Computed values

Crystal  Space group  System  Method  Remark  Result
monoclinic hafnium oxide  P2_1/c  hafnium-site osmium (Os_{Hf}), charge +3, spin 1/2, about C1 symmetry, nucleus: O with 1 Os at 2.16 Å, 3 Hf at 2.19 to 2.29 Å and 1 O at 2.47 Å, 2.16 Å from the atom with the most spin  HSE06 hybrid DFT  -  ¹⁷O Fermi contact term -2.13 MHz; anisotropic ¹⁷O hyperfine coupling constant b (A∥ = a + 2b) -3.64 MHz; e²qQ/h for ¹⁷O -5.17 MHz; asymmetry parameter η 0.13; Voronoi atomic spin population ρ 0.017 electrons; integrated p spin density inside the atomic PAW sphere 0.010 electrons
monoclinic zirconia  P2_1/c  zirconium-site germanium neighboring zirconium-site germanium (Ge_{Zr}–Ge_{Zr}), charge +1, spin 1/2, about Ci symmetry, nucleus: O with 3 Zr at 2.09 to 2.19 Å, 2.5 Å from the atom with the most spin, mean of 2 alike  r2SCAN on HSE06 geometries  in a test radical the isotropic part was over 25% off the all-electron value  ¹⁷O Fermi contact term -6.44 MHz; anisotropic ¹⁷O hyperfine coupling constant b (A∥ = a + 2b) -3.41 MHz
α-quartz silica  P3_221  silicon-site tin neighboring silicon-site gallium (Sn_{Si}–Ga_{Si}), charge 0, spin 1/2, about C1 symmetry, nucleus: O with 1 Si at 1.59 Å and 1 Ga at 1.75 Å, 2.78 Å from the atom with the most spin  DD-PBE0 on HSE06 geometries  -  ¹⁷O Fermi contact term -0.56 MHz; anisotropic ¹⁷O hyperfine coupling constant b (A∥ = a + 2b) -2.61 MHz; e²qQ/h for ¹⁷O -5.44 MHz; Voronoi atomic spin population ρ 0.011 electrons
wurtzite ZnO  P63mc  Cu on Zn's site next to Ga on Zn's site, charge +1, spin 1/2, about C1 symmetry, nucleus: O with 1 Cu at 1.92 Å and 3 Zn at 1.95 to 2.00 Å, 1.92 Å from the atom with the most spin  DD-PBE0 on HSE06 geometries  -  ¹⁷O Fermi contact term -13.4 MHz; anisotropic ¹⁷O hyperfine coupling constant b (A∥ = a + 2b) -9.94 MHz; e²qQ/h for ¹⁷O -0.83 MHz; Voronoi atomic spin population ρ 0.053 electrons
α-alumina  R-3c  aluminum-site yttrium neighboring oxygen-site chlorine (Y_{Al}–Cl_{O}), charge 0, spin 1/2, about C1 symmetry, nucleus: O with 3 Al at 1.80 to 1.91 Å and 1 Y at 2.16 Å, 2.16 Å from the atom with the most spin  PBEsol on HSE06 geometries  this charge is never the stable one  ¹⁷O Fermi contact term -3.14 MHz; anisotropic ¹⁷O hyperfine coupling constant b (A∥ = a + 2b) -2.30 MHz; Voronoi atomic spin population ρ 0.029 electrons
beta-gallium oxide  C2/m  oxygen self-interstitial neighboring gallium-site zirconium (O_{i}–Zr_{Ga}), charge 0, spin 1/2, on the Ga site with 6 O at a mean 2.00 Å, about C1 symmetry, nucleus: O with 1 Ga at 2.00 Å, 2 O at 2.05 to 2.19 Å and 1 Zr at 2.08 Å, part of the defect and with the most spin  PBEsol on HSE06 geometries  this charge is never the stable one  ¹⁷O Fermi contact term -21.9 MHz; anisotropic ¹⁷O hyperfine coupling constant b (A∥ = a + 2b) -88.6 MHz; e²qQ/h for ¹⁷O -6.37 MHz; Voronoi atomic spin population ρ 0.533 electrons
alpha-quartz germanium dioxide  -  germanium-site hafnium neighboring oxygen-site fluorine (Hf_{Ge}–F_{O}), charge 0, spin 1/2, about C1 symmetry, nucleus: O with 2 Ge at 1.74 to 1.77 Å, 1.77 Å from the atom with the most spin, the lower in isotropic coupling's size of 2 such  DD-PBE0 on HSE06 geometries  this charge is never the stable one  ¹⁷O Fermi contact term -62.1 MHz; anisotropic ¹⁷O hyperfine coupling constant b (A∥ = a + 2b) -10.6 MHz; e²qQ/h for ¹⁷O -7.81 MHz; Voronoi atomic spin population ρ 0.063 electrons
rutile tin dioxide  P4_2/mnm  tin-site nickel (Ni_{Sn}), charge -1, spin 3/2, about D2h symmetry, nucleus: O with 3 Sn at 2.06 to 2.07 Å, 4.65 Å from the atom with the most spin, mean of 2 alike  HSE06 hybrid DFT  the ground state is unsure  ¹⁷O Fermi contact term -1.95 MHz; anisotropic ¹⁷O hyperfine coupling constant b (A∥ = a + 2b) -0.55 MHz; e²qQ/h for ¹⁷O 6.67 MHz; asymmetry parameter η 0.21; Voronoi atomic spin population ρ 0.008 electrons; l = 0 projected spin population in the atom's PAW sphere 0.001 electrons